Calculated properties

Q: What does r2SCAN give for delafossite CuNbN<sub>2</sub>?
A: The band-gap shift per unit pressure is -6.8 meV/GPa, the computed hydrostatic deformation potential of the gap (dE_g/dlnV) is 1.41 eV, the computed volume deformation potential of the minimum direct band gap is 1.22 eV and the bulk modulus of elasticity is 208 GPa.

Q: What does r2SCAN+U give for rhombohedral CoSiF<sub>6</sub> (cobalt fluorosilicate) [R-3]?
A: The band-gap shift per unit pressure is -4.8 meV/GPa, the computed hydrostatic deformation potential of the gap (dE_g/dlnV) is 0.17 eV, the computed volume deformation potential of the minimum direct band gap is 0.19 eV, the d ln μ/d ln V of the magnetic moment μ is 0.00 and the bulk modulus of elasticity is 34.4 GPa.

Q: What does r2SCAN give for orthorhombic Y<sub>2</sub>MnN<sub>3</sub> [Immm]?
A: The band-gap shift per unit pressure is -15.9 meV/GPa, the computed hydrostatic deformation potential of the gap (dE_g/dlnV) is 2.70 eV, the computed volume deformation potential of the minimum direct band gap is 2.35 eV, the d ln μ/d ln V of the magnetic moment μ is 0.53 and the bulk modulus of elasticity is 170 GPa.

Q: What does r2SCAN give for Ba4MgGe2N6 [Fddd]?
A: The band-gap shift per unit pressure is 51.2 meV/GPa, the computed hydrostatic deformation potential of the gap (dE_g/dlnV) is -3.77 eV and the bulk modulus of elasticity is 73.7 GPa.

Q: What does r2SCAN+rVV10 give for C12H19Cl3O2 [P21]?
A: The band-gap shift per unit pressure is -66.7 meV/GPa, the computed hydrostatic deformation potential of the gap (dE_g/dlnV) is 0.63 eV, the computed volume deformation potential of the minimum direct band gap is 0.51 eV and the bulk modulus of elasticity is 9.5 GPa.

Q: What does r2SCAN+rVV10 give for orthorhombic CsNaHgSe<sub>2</sub> [Cmme]?
A: The band-gap shift per unit pressure is 62.9 meV/GPa, the computed hydrostatic deformation potential of the gap (dE_g/dlnV) is -1.13 eV, the computed volume deformation potential of the minimum direct band gap is -1.31 eV and the bulk modulus of elasticity is 18.0 GPa.

Q: What does r2SCAN+U give for Tutton's salt Cs<sub>2</sub>Mn(SO<sub>4</sub>)<sub>2</sub>·6H<sub>2</sub>O?
A: The band-gap shift per unit pressure is -1.1 meV/GPa, the computed hydrostatic deformation potential of the gap (dE_g/dlnV) is 0.03 eV, the computed volume deformation potential of the minimum direct band gap is -0.09 eV, the d ln μ/d ln V of the magnetic moment μ is 0.00 and the bulk modulus of elasticity is 24.9 GPa.

Q: What does r2SCAN give for tetragonal CeMg<sub>2</sub>H<sub>7</sub> [P4<sub>1</sub>2<sub>1</sub>2]?
A: The band-gap shift per unit pressure is -21.2 meV/GPa, the computed hydrostatic deformation potential of the gap (dE_g/dlnV) is 1.46 eV, the computed volume deformation potential of the minimum direct band gap is 1.08 eV, the d ln μ/d ln V of the magnetic moment μ is 0.07 and the bulk modulus of elasticity is 68.8 GPa.

Task: estimate the r2SCAN result for hexagonal CmCl<sub>3</sub> [P6<sub>3</sub>/m].
Answer: band-gap shift per unit pressure 60.9 meV/GPa, computed hydrostatic deformation potential of the gap (dE_g/dlnV) -2.27 eV, d ln μ/d ln V of the magnetic moment μ 0.01 and bulk modulus of elasticity 37.3 GPa

Task: estimate the r2SCAN+rVV10 result for orthorhombic NH<sub>4</sub>Sn(HPO<sub>4</sub>)F [Pnma].
Answer: band-gap shift per unit pressure -46.7 meV/GPa, computed hydrostatic deformation potential of the gap (dE_g/dlnV) 1.39 eV, computed volume deformation potential of the minimum direct band gap 1.77 eV and bulk modulus of elasticity 29.8 GPa

Q: What does r2SCAN give for monoclinic BiInO<sub>4</sub> [P2/c]?
A: The band-gap shift per unit pressure is 41.5 meV/GPa, the computed hydrostatic deformation potential of the gap (dE_g/dlnV) is -6.02 eV, the computed volume deformation potential of the minimum direct band gap is -5.90 eV and the bulk modulus of elasticity is 145 GPa.

Q: What does r2SCAN give for Na2BeGeO4 [P21/c]?
A: The band-gap shift per unit pressure is 62.9 meV/GPa, the computed hydrostatic deformation potential of the gap (dE_g/dlnV) is -5.12 eV, the computed volume deformation potential of the minimum direct band gap is -4.69 eV and the bulk modulus of elasticity is 81.4 GPa.